compound & system & method & remark & initial-state Zn 1s core-level binding energy shift relative to the Zn average in the defect-free film [eV] & initial-state chemical shift of the Zn 1s XPS binding energy from the same atom's defect-free value [eV] \\
\hline
a-In–Ga–Zn–O with cation ratio In:Ga:Zn = 1:1:2 & Zn atom (bonded to 3 O and 1 H; to 4 O without the defect; 1.72 Å from the defect) at an O vacancy holding one H (charge +1; as H on metal; the missing O was bonded to 1 Ga and 3 Zn; nearest metals Zn at 1.8 Å, Zn at 1.8 Å, Zn at 2.2 Å, Ga at 2.7 Å and Zn at 3.3 Å) & r2SCAN meta-GGA & not checked against measurements; a learned potential made the glass; without the cell's charged background, about 0.2 eV higher per unit of positive charge; with the core hole its sign may differ & 0.41 & 0.56 \\
amorphous In-Ga-Zn oxide (In:Ga:Zn = 1:3:2) & Zn atom (bonded to 4 O; 3.00 Å from the defect) at interstitial H (charge -1; as a hydroxyl; nearest metals Ga at 2.3 Å, Zn at 2.5 Å, Zn at 3.0 Å, In at 3.2 Å and Zn at 3.4 Å) & r2SCAN meta-GGA & not checked against measurements; a learned potential made the glass; metals trap two of the electrons, and in HSE06 such forms are almost never as stable as charge +1; without the cell's charged background, about 0.2 eV higher per unit of positive charge; with the core hole its sign may differ & 0.35 & 0.12 \\
amorphous ternary oxide containing gallium and zinc in a mole ratio of 1 to 2 & Zn atom (bonded to 3 O; to 4 O without the defect; 2.36 Å from the defect) at an O vacancy (charge 0; the missing O was bonded to 3 Ga and 1 Zn; nearest metals Ga at 1.6 Å, Ga at 1.7 Å, Ga at 2.1 Å, Zn at 2.4 Å and Ga at 3.1 Å) & r2SCAN meta-GGA & not checked against measurements; a learned potential made the glass; with the core hole its sign may differ & 1.00 & 0.45 \\
amorphous ternary oxide containing indium and zinc in a mole ratio of 1 to 2 & Zn atom (bonded to 3 O; to 4 O without the defect; 1.75 Å from the defect) at an O vacancy holding one H (charge -1; as H on metal; the missing O was bonded to 4 Zn; nearest metals Zn at 1.7 Å, Zn at 1.7 Å, Zn at 1.9 Å, Zn at 2.3 Å and Zn at 3.2 Å) & r2SCAN meta-GGA & not checked against measurements; a learned potential made the glass; it may ionize in a larger cell; metals trap two of the electrons, and in HSE06 such forms are almost never as stable as charge +1; without the cell's charged background, about 0.2 eV higher per unit of positive charge; with the core hole its sign may differ & 0.22 & 0.66 \\
a-In–Ga–Zn–O with cation ratio In:Ga:Zn = 2:1:3 & Zn atom (bonded to 5 O; 2.55 Å from the defect) at interstitial H (charge -1; as H on metal; nearest metals In at 1.9 Å, In at 2.5 Å, In at 2.5 Å, Zn at 2.5 Å and Ga at 2.7 Å) & r2SCAN meta-GGA & not checked against measurements; a learned potential made the glass; usually not the lowest form at this charge; without the cell's charged background, about 0.2 eV higher per unit of positive charge; with the core hole its sign may differ & 0.57 & -0.16 \\
a-In–Ga–Zn–O with cation ratio In:Ga:Zn = 3:1:2 & Zn atom (bonded to 3 O and 1 H; to 4 O without the defect; 1.88 Å from the defect) at an O vacancy holding one H (charge +1; as H on metal; the missing O was bonded to 1 In and 2 Zn; nearest metals Zn at 1.9 Å, Zn at 2.0 Å, In at 2.1 Å, In at 3.3 Å and Ga at 3.4 Å) & r2SCAN meta-GGA & not checked against measurements; a learned potential made the glass; without the cell's charged background, about 0.2 eV higher per unit of positive charge; with the core hole its sign may differ & 1.08 & 1.06 \\
amorphous ternary oxide containing gallium and zinc in a mole ratio of 1 to 5 & Zn atom (bonded to 4 O; 2.95 Å from the defect) at interstitial H (charge -1; as H on metal; nearest metals Zn at 1.6 Å, Zn at 1.7 Å, Zn at 2.5 Å, Zn at 3.0 Å and Ga at 3.0 Å) & r2SCAN meta-GGA & not checked against measurements; a learned potential made the glass; usually not the lowest form at this charge; includes a lasting rearrangement of the glass; without the cell's charged background, about 0.2 eV higher per unit of positive charge; with the core hole its sign may differ & -0.09 & -0.01 \\
amorphous ternary oxide containing indium and zinc in a mole ratio of 1 to 5 & Zn atom (bonded to 5 O; 2.33 Å from the defect) at interstitial H (charge +1; as a hydroxyl; nearest metals Zn at 2.2 Å, Zn at 2.3 Å, Zn at 2.5 Å, Zn at 2.8 Å and Zn at 2.9 Å) & r2SCAN meta-GGA & not checked against measurements; a learned potential made the glass; without the cell's charged background, about 0.2 eV higher per unit of positive charge; with the core hole its sign may differ & 0.03 & 0.01 \\